First-principles data

DFT (PBEsol) predicts that Ba2AuSbS4 in Pmmm (remark: doubtful) has a lattice constant c of 9.894 Å.
PET-OMat-S (machine-learned potential) predicts that BiMn2SbO6 in Cm has a bulk modulus of 76 GPa.
AM05 predicts that GeSn2N4 in P21/m (ε_[001] = -2%, uniaxial) has a mean electron effective mass of 0.11 electron masses.
r2SCAN meta-GGA gives MgNi4O5 in P4/mmm a net magnetic moment of 0.20 μB per atom.